First-principles data

Q: What does HSE06 hybrid DFT give for Ga on Si's site next to interstitial H in alpha-quartz SiO2 [P3221] (charge -1, spin 1/2, about C1 symmetry, nucleus: O with 1 Si at 1.59 Å, 1 H at 1.66 Å and 1 Ga at 1.93 Å, 1.93 Å from the atom with the most spin) (remark: this charge is never the stable one; the sign means little, as η is near 1)?
A: The quadrupolar coupling constant χ of oxygen-17 is 3.49 MHz and the η is 0.96.

Q: What does r2SCAN on HSE06 geometries give for a substitutional copper impurity at the aluminum site in alpha-aluminum(III) oxide (charge -1, spin 1/2, about C1 symmetry, nucleus: O with 3 Al at 1.83 to 1.94 Å and 1 Cu at 1.92 Å, 1.92 Å from the atom with the most spin, mean of 2 alike)?
A: The quadrupolar coupling constant χ of oxygen-17 is 2.35 MHz and the Voronoi spin population of the atom is 0.086 electrons.

Task: estimate the r2SCAN on HSE06 geometries result for a substitutional mercury impurity at the gallium site in indium gallium zinc oxide [#10] (Ga and Zn ordered in rows, charge 0, spin 1/2, about Cs symmetry, nucleus: O with 2 Zn at 1.94 Å, 1 Ga at 2.02 Å and 1 Hg at 2.20 Å, 2.72 Å from the atom with the most spin).
Answer: quadrupolar coupling constant χ of oxygen-17 -2.67 MHz and Voronoi spin population of the atom 0.124 electrons

Task: estimate the r2SCAN on HSE06 geometries result for tantalum in an interstitial position in baddeleyite-type hafnium(IV) oxide (charge +2, spin 1/2, about C1 symmetry, nucleus: O with 4 Hf at 2.15 to 2.46 Å, 1 Ta at 2.39 Å and 1 O at 2.41 Å, 2.39 Å from the atom with the most spin).
Answer: quadrupolar coupling constant χ of oxygen-17 -2.84 MHz and Voronoi spin population of the atom 0.013 electrons

Task: estimate the r2SCAN on HSE06 geometries result for C on O's site in HfZrO4 [Pc] (polar orthorhombic phase, Hf and Zr in alternate (001) planes, charge -1, spin 1/2, on the O site with 2 Hf and 2 Zr at a mean 2.19 Å, about C1 symmetry, nucleus: O with 2 Zr at 2.13 to 2.25 Å and 2 Hf at 2.15 to 2.27 Å, 2.53 Å from the atom with the most spin) (remark: this charge is never the stable one).
Answer: quadrupolar coupling constant χ of oxygen-17 -1.21 MHz and Voronoi spin population of the atom 0.067 electrons

Q: What does r2SCAN on HSE06 geometries give for a vacancy of Ti in anatase TiO2 [I41/amd] (charge 0, spin 1, about C1 symmetry, nucleus: O with 2 Ti at 1.80 to 1.82 Å, 3.25 Å from the atom with the most spin) (remark: the state is in doubt)?
A: The quadrupolar coupling constant χ of oxygen-17 is -0.79 MHz and the Voronoi spin population of the atom is 0.018 electrons.

Task: estimate the r2SCAN on HSE06 geometries result for the vacancy-hydrogen pair (V<sub>Sn</sub>–H<sub>i</sub>) in rutile tin(IV) oxide (charge -2, spin 1/2, about C1 symmetry, nucleus: O with 3 Sn at 2.07 to 2.08 Å, 2.65 Å from the atom with the most spin).
Answer: quadrupolar coupling constant χ of oxygen-17 5.26 MHz and Voronoi spin population of the atom 0.081 electrons

Q: What does r2SCAN on HSE06 geometries give for a vacancy on the germanium sublattice in argutite (germanium(IV) oxide) (charge 0, spin 1, about Cs symmetry, nucleus: O with 2 Ge at 1.73 to 1.77 Å, 2.49 Å from the atom with the most spin) (remark: a lower, rearranged state exists; the state is in doubt; the ground state is unsure)?
A: The quadrupolar coupling constant χ of oxygen-17 is -8.23 MHz and the Voronoi spin population of the atom is 0.028 electrons.

Task: estimate the r2SCAN on HSE06 geometries result for a magnesium divacancy (V<sub>Mg</sub>–V<sub>Mg</sub>) in magnesium monoxide (charge -2, spin 1, about D2h symmetry, nucleus: O with 6 Mg at 2.09 to 2.16 Å, 2.68 Å from the atom with the most spin, mean of 2 alike).
Answer: quadrupolar coupling constant χ of oxygen-17 -2.11 MHz and Voronoi spin population of the atom 0.118 electrons

Q: What does r2SCAN on HSE06 geometries give for Mg on In's site in bixbyite In2O3 [Ia-3] (charge 0, spin 1/2, on the In site with 6 O at a mean 2.19 Å, about C2 symmetry, nucleus: O with 1 Mg at 2.09 Å and 3 In at 2.22 to 2.49 Å, with the most spin, mean of 2 alike) (remark: a lower, rearranged state exists)?
A: The quadrupolar coupling constant χ of oxygen-17 is -6.80 MHz and the Voronoi spin population of the atom is 0.443 electrons.

Q: What does PBEsol on HSE06 geometries give for a substitutional copper impurity at the zirconium site in monoclinic zirconium(IV) oxide [#14] (charge +2, spin 3/2, about C1 symmetry, nucleus: O with 3 Zr at 2.09 to 2.16 Å, 3.93 Å from the atom with the most spin) (remark: a lower, rearranged state exists; the ground state is unsure; the sign means little, as η is near 1)?
A: The quadrupolar coupling constant χ of oxygen-17 is -1.41 MHz.

Task: estimate the r2SCAN on HSE06 geometries result for a vacancy of Ga in β-Ga2O3 [C2/m] (charge +2, spin 3/2, on the Ga site with 4 O at a mean 1.84 Å, about C1 symmetry, nucleus: O with 1 O at 1.31 Å and 2 Ga at 2.01 to 2.22 Å, 5.48 Å from the atom with the most spin) (remark: a lower, rearranged state exists; the state is in doubt; the ground state is unsure).
Answer: quadrupolar coupling constant χ of oxygen-17 -13.5 MHz and Voronoi spin population of the atom 0.354 electrons

Task: estimate the HSE06 hybrid DFT result for the vacancy-hydrogen pair (V<sub>O</sub>–H<sub>i</sub>) in hafnium(IV) silicate [#141] (charge -2, spin 1/2, about C1 symmetry, nucleus: O with 1 Si at 1.72 Å and 2 Hf at 2.09 to 2.21 Å, 3.79 Å from the atom with the most spin) (remark: the sign means little, as η is near 1).
Answer: quadrupolar coupling constant χ of oxygen-17 2.83 MHz and η 0.93

Task: estimate the r2SCAN on HSE06 geometries result for the copper-vacancy pair (Cu<sub>Zn</sub>–V<sub>Zn</sub>) in zinc monoxide (charge -2, spin 1/2, about Cs symmetry, nucleus: O with 1 Cu at 1.92 Å and 3 Zn at 1.94 to 1.98 Å, 1.92 Å from the atom with the most spin).
Answer: quadrupolar coupling constant χ of oxygen-17 -0.58 MHz and Voronoi spin population of the atom 0.050 electrons